First-principles data

DFT (PBEsol) run on rhombohedral SiGe (0001) in R-3m, #166, hydrogen-terminated film, 6.4 Å thick finished: surface energy relative to the bulk and H2 molecules = 0.269 J/m²
PBE+D3 run on 2H-carborundum (10-10) in P6_3mc, #186, hydrogen-terminated film, 8.0 Å thick (remark: doubtful: it includes the strain energy of another functional's geometry) finished: surface energy relative to the bulk and H2 molecules = 0.102 J/m²
DFT (PBEsol) run on diamond-cubic Ge in Fd-3m, (111) surface, 6.7 Å film, hydrogen-capped (remark: doubtful: it includes the strain energy of another functional's geometry) finished: surface energy relative to the bulk and H2 molecules = 0.268 J/m²